DFT results

| Formula | Symmetry | Case | Functional | Remark | Result |
|---|---|---|---|---|---|
| monoclinic hafnium(IV) oxide | P2₁/c, #14 | cobalt interstitial, spin-polarized, total moment 2 μB at charge state +1 and 1 μB at charge state 0, not the lowest-energy structure but a metastable one at charge state +1 | DFT (r2SCAN) | such energies were too low in their lab check | vertical photoionization energy (electron release from charge 0) 2.32 eV |
| monoclinic zirconium(IV) oxide | - | substitutional sulfur impurity at the oxygen site, oxygen site having 3 zirconium neighbours, mean distance 2.09 Å, excess of spin-up over spin-down worth 0 μB at charge 0 and 1 μB at charge -1 | DD-r2SCAN | such values missed their lab check | vertical photoionization energy (electron release from charge -1) 1.35 eV |
| HfZrO₄ (hafnium zirconate) | Pc, #7 | substitutional yttrium impurity at the hafnium site, spin-polarized, total moment 2 μB at charge state +1 and 1 μB at charge state 0, not the lowest-energy structure but a metastable one at charge state 0 | DD-r2SCAN | the same atoms are lower as another defect; the host also self-traps holes; such values missed their lab check | vertical photoionization energy (hole release from charge +1) 2.22 eV |
| GaP (gallium monophosphide) | - | substitutional zinc impurity at the gallium site neighboring a substitutional oxygen impurity at the phosphorus site, μ_tot(q = -1) = 1 μB, μ_tot(q = -2) = 0 μB | DD-r2SCAN | one charge is never the lowest (negative U); the pair isn't bound at some charges; such values missed their lab check | vertical photoionization energy (electron release from charge -2) 1.65 eV; vertical emission energy if radiative (hole capture at charge -2) 0.70 eV |
| wurtzite GaN | P63mc | As on N's site next to a vacancy of Ga, net spin 1 μB at charge 0 and 0 μB at charge -1 | DD-r2SCAN | the same atoms are lower as another defect; it has rearranged away from the named sites; one charge is never the lowest (negative U); such values missed their lab check | vertical photoionization energy (electron release from charge -1) 2.16 eV; vertical emission energy if radiative (hole capture at charge -1) 1.53 eV |
| c-diindium trioxide | - | substitutional lithium impurity at the indium site, indium site having 6 oxygen neighbours, mean distance 2.19 Å, excess of spin-up over spin-down worth 1 μB at charge -1 and 0 μB at charge -2 | DFT (r2SCAN) | one charge is never the lowest (negative U); the host also self-traps holes; such energies were too low in their lab check | vertical photoionization energy (hole release from charge -1) 1.62 eV |
| α-quartz SiO2 | P3221 | Pd on Si's site, net spin 0 μB at charge -2 and 1 μB at charge -3 | HISS | a lower electronic state was found; an unsure charge correction; a lower state was found; such values missed their lab check | vertical photoionization energy (electron release from charge -3) 2.29 eV; vertical emission energy if radiative (hole capture at charge -3) 6.69 eV |
| beta-Si3N4 | P63/m | Nb on Si's site, net spin 1 μB at charge -2 and 0 μB at charge -3 | hybrid DFT (HSE06) | one charge is never the lowest (negative U); such energies were too low in their lab check | vertical photoionization energy (electron release from charge -3) 1.99 eV; vertical emission energy if radiative (hole capture at charge -3) 3.77 eV |
| zinc-blende SiGe | - | silicon vacancy, alloy with ordered site occupancy, spin-only moment 3 μ_B at charge state -1, 2 μ_B at charge state -2 | HISS | the spin is unsure; such values missed their lab check | vertical photoionization energy (electron release from charge -2) 0.38 eV; vertical emission energy if radiative (hole capture at charge -2) 0.97 eV; vertical photoionization energy (hole release from charge -1) 1.34 eV |
| 4H-carborundum | - | silicon vacancy neighboring a substitutional fluorine impurity at the carbon site, hexagonal (h) C site and quasicubic (k) Si site, spin moment 0 μB (q = -1) and 1 μB (q = -2), metastable at q = -2 | DFT (r2SCAN) | a lower electronic state was found; such energies were too low in their lab check | vertical photoionization energy (electron release from charge -2) 0.92 eV; vertical emission energy if radiative (hole capture at charge -2) 1.69 eV |
| sapphire (aluminum(III) oxide) | - | rhodium interstitial, μ_tot(q = -1) = 0 μB, μ_tot(q = -2) = 1 μB | DD-r2SCAN | the same atoms are lower as another defect; such values missed their lab check | vertical photoionization energy (electron release from charge -2) 3.19 eV; vertical emission energy if radiative (hole capture at charge -2) 6.96 eV |
| diamond (carbon) | - | hafnium on a lattice site, μ_tot(q = 0) = 0 μB, μ_tot(q = -1) = 1 μB | hybrid DFT (HSE06) | such energies were too low in their lab check | vertical photoionization energy (electron release from charge -1) 0.33 eV; vertical emission energy if radiative (hole capture at charge -1) 4.97 eV |
| Si (elemental silicon) | - | tellurium-vacancy complex, μ_tot(q = -1) = 1 μB, μ_tot(q = -2) = 0 μB | HISS | it has rearranged away from the named sites; such values missed their lab check | vertical photoionization energy (electron release from charge -2) 0.43 eV; vertical emission energy if radiative (hole capture at charge -2) 0.99 eV |
| zircon-type hafnium(IV) silicate | - | substitutional phosphorus impurity at the silicon site, μ_tot(q = -4) = 1 μB, μ_tot(q = -5) = 0 μB | hybrid DFT (HSE06) | it has rearranged away from the named sites; one charge is never the lowest (negative U); an unsure charge correction; such energies were too low in their lab check | vertical photoionization energy (electron release from charge -5) 2.64 eV; vertical emission energy if radiative (hole capture at charge -5) 4.60 eV |
| hexagonal La2O3 | P-3m1 | Zn on La's site, net spin 3 μB at charge +2 and 2 μB at charge +1 | DD-r2SCAN | the same atoms are lower as another defect; the spin is unsure; the host also self-traps holes; such values missed their lab check | vertical photoionization energy (hole release from charge +2) 2.22 eV |
| AlN (aluminium nitride) | - | nitrogen vacancy, μ_tot(q = -1) = 0 μB, μ_tot(q = -2) = 1 μB | DD-r2SCAN | the spin is unsure; a lower electronic state was found; such values missed their lab check | vertical photoionization energy (electron release from charge -2) 1.96 eV; vertical emission energy if radiative (hole capture at charge -2) 4.69 eV |
| monoclinic gallium sesquioxide | - | hydrogen interstitial neighboring an oxygen vacancy, at the O site with 4 Ga neighbors (average distance 2.01 Å), spin moment 0 μB in the +3 charge state and 1 μB in the +2 charge state, with the +2 charge state in a metastable structure | hybrid DFT (HSE06) | one charge is never the lowest (negative U); the pair isn't bound at some charges; such energies were too low in their lab check | vertical photoionization energy (electron release from charge +2) 1.71 eV |
| InGaZnO4 | P2/m | vacancy of O next to a vacancy of O, with its cations ordered, on the O site with 2 Ga + 2 Zn neighbours at a mean 1.99 Å and the O site with 2 Ga + 2 Zn neighbours at a mean 1.99 Å, net spin 1 μB at charge +1 and 0 μB at charge 0, in a metastable form at charge +1 | DFT (r2SCAN) | one charge is never the lowest (negative U); such energies were too low in their lab check | vertical photoionization energy (electron release from charge 0) 1.46 eV; vertical emission energy if radiative (hole capture at charge 0) 0.33 eV |